Simulation summary

Crystal & Symmetry & Case & Functional & Remark & Result \\
\hline
FeNaO2 & P4_12_12, No. 92 & neutral Na vacancy (VNa), Na-rich chemical potentials & r2SCAN+U & - & defect formation enthalpy ΔHf 4.2 eV \\
DyKS2 & R-3m, No. 166 & Cl incorporated on the S sublattice (ClS) & HSE06 & 4f levels left out & (0/1+) charge transition level above the VBM 3.15 eV; (0/1+) charge transition level below the CBM 0.06 eV \\
Lu2Ni3B6 & Cmmm & (010) surface, ending in 2 B over Ni3B2 & r²SCAN & - & work function 5.2 eV \\
TbLiSe2 & R-3m, No. 166 & Br incorporated on the Se sublattice (BrSe) & r2SCAN with HSE06 band edges & further charges may be stable; 4f levels left out & (0/1+) charge transition level above the VBM 2.29 eV; (0/1+) charge transition level below the CBM 0.02 eV \\
Fe3LaBa2O9(10-11) surface & P-3m1, No. 164 & Ba-terminated, with O beneath, from the bulk band edges & r²SCAN & - & E_vac − E_CBM 3.9 eV \\
TaAgS3 & Cmcm, No. 63 & Ag vacancy (VAg), in the growth environment that most promotes this defect & r2SCAN with HSE06 band edges & - & energy of defect formation with the Fermi level at the gap centre 0.24 eV \\
Ti2NbC2 & C2/c & (131) surface, ending in Ti2NbC2 over Ti2NbC2 & r²SCAN & - & half the trace of the surface stress tensor (tensile positive) 3.4 N/m \\
Ni5Mn(131) surface & Cmmm, No. 65 & Ni5Mn-terminated, with Ni5Mn beneath & r²SCAN & - & work function 4.8 eV \\
Rh2O3(II)-type Ga2O3 & - & H interstitial (H_i), in the growth environment that most promotes this defect & r2SCAN with HSE06 band edges & - & energy of defect formation with the Fermi level at the gap centre 0.73 eV \\
anti-Ruddlesden-Popper Ca4Sb2O & I4/mmm, No. 139 & La incorporated on the Ca sublattice (LaCa), 4e position (0, 0, 0.17), grown under conditions most conducive to this defect & r2SCAN+rVV10 with HSE06 band edges & - & energy of defect formation with the Fermi level at the gap centre -0.27 eV \\
ordered BaHf0.5Ti0.5O3 & P4mm, No. 99 & N incorporated on the O sublattice (NO), Wyck. 1b, frac. coords. 0.5 0.5 0.96 & r2SCAN with HSE06 band edges & further charges may be stable & luminescence band width at 300 K for capture of an electron by the defect with charge 0 0.69 eV \\
InSbS3 & Pnma & In on Sb's site & r2SCAN+rVV10 with HSE06 band edges & - & number of unpaired spins in charge state +2 0.00; number of unpaired spins in charge state 0 0.00; number of unpaired spins in charge state -1 1; number of unpaired spins in charge state -2 0.00 \\
MnY4OSe6 & P6_3mc, No. 186 & neutral O vacancy (VO), O-rich chemical potentials & r²SCAN & - & E_f (unrelaxed) 6.94 eV; change in total magnetic moment 0.0 μ_B \\
monoclinic HfO2 & - & N–Ba complex (NO–BaHf) & HSE06 & - & spin magnetic moment in the +2 charge state 1 μ_B; spin magnetic moment in the -1 charge state 0 μ_B; spin magnetic moment in the -3 charge state 0 μ_B \\
Sc2O2S & P6_3/mmc, No. 194 & Sc vacancy (VSc), in the growth environment that most promotes this defect & r2SCAN with HSE06 band edges & - & energy of defect formation with the Fermi level at the gap centre 1.91 eV \\
HfxCr1−xO2 (x = 0.938) & P2_1/c, No. 14 & random substitutional alloy & r²SCAN & - & formation energy from the elements -3.7 eV per atom \\